rhombohedral InHfS2 (R-3m, no. 166) by PET-OMat-S (machine-learned potential) => average volume per atom 25.1 A^3/atom
trigonal Sn3In3Cu4 (P3m1, no. 156) by r²SCAN => average volume per atom 20.1 A^3/atom
Mg5SSeTe3 (R3m) by r²SCAN => average volume per atom 29.7 A^3/atom
SrTi3O7 (P21/m) by GGA-PBEsol => average volume per atom 12.1 A^3/atom